Computed values

With HSE06 (partly with r2SCAN force constants) + T-matrix and Boltzmann transport, we obtain for Mo on Si's site in 3C-SiC (F-43m) (charge +2, no free-carrier scattering, 1e20 defects/cm³) (remark: the same calculation in r2SCAN missed its lab check on dopants that give free carriers; the defect's scattering is probably a little low; may not be converged in the phonon mesh; from a small supercell, whose images affect the defect strongly) a lattice thermal conductivity at 300 K (free paths limited by boundaries to 20 nm) of 29.1 W/(m K), a lattice thermal conductivity at 300 K (free paths limited by boundaries to 100 nm) of 60.0 W/(m K) and a lattice thermal conductivity at 300 K (free paths limited by boundaries to 1000 nm) of 96.1 W/(m K).

Calculations on P on Si's site in β-Si3N4 (P63/m) (charge -1, P relaxed off the site, like an interstitial beside a vacancy, no free-carrier scattering, 1e20 defects/cm³, averaged over directions) with PBEsol (partly with r2SCAN force constants) + T-matrix and Boltzmann transport (remark: the same calculation in r2SCAN missed its lab check on dopants that give free carriers; the defect's scattering is probably a little low; this method makes the pure crystal's conductivity far too high) yield a lattice thermal conductivity at 300 K (with only the defect's force-constant change) of 93.1 W/(m K).

With r2SCAN + T-matrix and Boltzmann transport, we obtain for the F interstitial in beta-Ga2O3 (charge -1, no free-carrier scattering, 1e20 defects/cm³, averaged over directions) (remark: this method missed its lab check on dopants that give free carriers; the defect's scattering is probably a little low) a lattice thermal conductivity at 300 K (with only the defect's force-constant change, as if it had no mass) of 16.4 W/(m K).

With HSE06 (partly with r2SCAN force constants) + T-matrix and Boltzmann transport, we obtain for a N dopant on an O site in alpha-Al2O3 (neutral, 1 unpaired electron, 1e20 defects/cm³) (remark: the same calculation in r2SCAN missed its lab check; leaves out scattering by the defect's spin or reorientation) a lattice thermal conductivity at 300 K (perpendicular to c) of 35.8 W/(m K) and a lattice thermal conductivity at 300 K (along c) of 37.5 W/(m K).

Calculations on interstitial F in wurtzite BeO (P63mc) (charge -1, no free-carrier scattering, 1e20 defects/cm³, averaged over directions) with r2SCAN + T-matrix and Boltzmann transport (remark: this method missed its lab check on dopants that give free carriers; the defect's scattering is probably a little low) yield a lattice thermal conductivity at 300 K (free paths limited by boundaries to 20 nm) of 37.5 W/(m K), a lattice thermal conductivity at 300 K (free paths limited by boundaries to 100 nm) of 70.7 W/(m K) and a lattice thermal conductivity at 300 K (free paths limited by boundaries to 1000 nm) of 108 W/(m K).

With PBEsol (partly with r2SCAN force constants) + T-matrix and Boltzmann transport, we obtain for Sb on Ga's site in zinc-blende GaAs (F-43m) (charge +1, 1 unpaired electron, no free-carrier scattering, 1e20 defects/cm³) (remark: the same calculation in r2SCAN missed its lab check on dopants that give free carriers; leaves out scattering by the defect's spin or reorientation; from a small supercell, whose images affect the defect strongly) a lattice thermal conductivity at 300 K (with only the defect's mass change) of 29.8 W/(m K).

With PBEsol (partly with r2SCAN force constants) + T-matrix and Boltzmann transport, we obtain for Fe at a substitutional site in C (No. 227) (neutral, 1e20 defects/cm³) (remark: the same calculation in r2SCAN missed its lab check; from a small supercell, whose images affect the defect strongly) a lattice thermal conductivity at 300 K (free paths limited by boundaries to 20 nm) of 64.6 W/(m K), a lattice thermal conductivity at 300 K (free paths limited by boundaries to 100 nm) of 175 W/(m K) and a lattice thermal conductivity at 300 K (free paths limited by boundaries to 1000 nm) of 338 W/(m K).

With r2SCAN + T-matrix and Boltzmann transport, we obtain for interstitial Ni in zinc-blende GeSi (F-43m) (ordered model, neutral, 1e20 defects/cm³) (remark: this method missed its lab check; the real, disordered material conducts heat much less well; rough, as an atom is too loosely held to be harmonic) a lattice thermal conductivity at 300 K (with only the defect's force-constant change, as if it had no mass) of 85.1 W/(m K).

With PBEsol (partly with r2SCAN force constants) + T-matrix and Boltzmann transport, we obtain for a H dopant on a N site in wurtzite AlN (No. 186) (charge -1, 1 unpaired electron, H relaxed off the site, like an interstitial beside a vacancy, no free-carrier scattering, averaged over directions) (remark: the same calculation in r2SCAN missed its lab check on dopants that give free carriers; the defect's scattering is probably a little low; leaves out scattering by the defect's spin or reorientation; the change in the bonds probably reaches beyond the atoms calculated; rough, as it's largely extrapolated to long waves; from a small supercell, whose images affect the defect strongly) a lattice thermal conductivity at 300 K (1e21 defects/cm³) of 31.1 W/(m K).

With HSE06 (partly with r2SCAN force constants) + T-matrix and Boltzmann transport, we obtain for a Hf dopant on a Zn site in B4 ZnO (charge +2, no free-carrier scattering, 1e20 defects/cm³, averaged over directions) (remark: the same calculation in r2SCAN missed its lab check on dopants that give free carriers; the defect's scattering is probably a little low; the change in the bonds probably reaches beyond the atoms calculated) a lattice thermal conductivity at 300 K (with only the defect's force-constant change) of 35.7 W/(m K).

Calculations on a Cl dopant on a N site in BN (No. 216) (charge +1, 1 unpaired electron, no free-carrier scattering, 1e20 defects/cm³) with HSE06 (partly with r2SCAN force constants) + T-matrix and Boltzmann transport (remark: the same calculation in r2SCAN missed its lab check on dopants that give free carriers; leaves out scattering by the defect's spin or reorientation) yield a lattice thermal conductivity at 300 K (with only the defect's mass change) of 539 W/(m K).

Calculations on a Zn dopant on a Ga site in zinc-blende GaSb (charge -1, no free-carrier scattering, 1e20 defects/cm³) with HSE06 (partly with r2SCAN force constants) + T-matrix and Boltzmann transport (remark: the same calculation in r2SCAN missed its lab check on dopants that give free carriers; the defect's scattering is probably a little low) yield a lattice thermal conductivity at 300 K (free paths limited by boundaries to 20 nm) of 4.53 W/(m K), a lattice thermal conductivity at 300 K (free paths limited by boundaries to 100 nm) of 10.6 W/(m K) and a lattice thermal conductivity at 300 K (free paths limited by boundaries to 1000 nm) of 22.5 W/(m K).

With r2SCAN + T-matrix and Boltzmann transport, we obtain for Ti on Mg's site in MgO (Fm-3m) (charge +2, no free-carrier scattering, 1e20 defects/cm³) (remark: this method missed its lab check on dopants that give free carriers; the defect's scattering is probably a little low) a lattice thermal conductivity at 300 K (with only the defect's force-constant change) of 46.4 W/(m K).

Calculations on an Ag dopant on an In site in bixbyite In2O3 (No. 206) (C2-symmetric In site, neutral, 1e20 defects/cm³) with HSE06 (partly with r2SCAN force constants) + T-matrix and Boltzmann transport (remark: the same calculation in r2SCAN missed its lab check; the change in the bonds probably reaches beyond the atoms calculated) yield a lattice thermal conductivity at 300 K (with only the defect's mass change) of 12.8 W/(m K) and a lattice thermal conductivity at 300 K (with only the defect's force-constant change) of 12.2 W/(m K).

With r2SCAN + T-matrix and Boltzmann transport, we obtain for Fe on Al's site in zinc-blende AlAs (F-43m) (neutral, 5 unpaired electrons, 1e20 defects/cm³) (remark: this method missed its lab check; leaves out scattering by the defect's spin or reorientation) a lattice thermal conductivity at 300 K (with only the defect's mass change) of 75.6 W/(m K) and a lattice thermal conductivity at 300 K (with only the defect's force-constant change) of 68.7 W/(m K).

Calculations on Ta on Si's site in diamond cubic Si (Fd-3m) (charge -1, 2 unpaired electrons, no free-carrier scattering) with HSE06 (partly with r2SCAN force constants) + T-matrix and Boltzmann transport (remark: the same calculation in r2SCAN missed its lab check on dopants that give free carriers; leaves out scattering by the defect's spin or reorientation; rough, as it's largely extrapolated to long waves; from a small supercell, whose images affect the defect strongly) yield a lattice thermal conductivity at 300 K (1e21 defects/cm³) of 16.1 W/(m K).

Calculations on a Ge dopant on a P site in ZB InP (charge -1, no free-carrier scattering, 1e20 defects/cm³) with HSE06 (partly with r2SCAN force constants) + T-matrix and Boltzmann transport (remark: the same calculation in r2SCAN missed its lab check on dopants that give free carriers; the defect's scattering is probably a little low) yield a lattice thermal conductivity at 300 K (free paths limited by boundaries to 20 nm) of 4.38 W/(m K), a lattice thermal conductivity at 300 K (free paths limited by boundaries to 100 nm) of 10.9 W/(m K) and a lattice thermal conductivity at 300 K (free paths limited by boundaries to 1000 nm) of 24.9 W/(m K).